Simulation summary

bare Ru(0001) slab, reaction Hf(NMe2)4 → C8H23HfN4* + H* (by C-H scission; Hf(NMe2)4 = tetrakis(dimethylamido)hafnium) at a full inhibitor layer of methanesulfonic acid (bound by MeSO3H → CH3SO3* + ½ H2; 5.7 per nm²), less one molecule per cell,, cell footprint 1.57 nm² by r2SCAN+rVV10 (remark: the inhibitors move aside, over an unknown barrier) -> interatomic distance between the reacting carbon and hydrogen atoms at the transition state 1.78 Å, interatomic distance between the reacting hydrogen and ruthenium atoms at the transition state 1.73 Å, interatomic distance between the reacting carbon and ruthenium atoms at the transition state 3.44 Å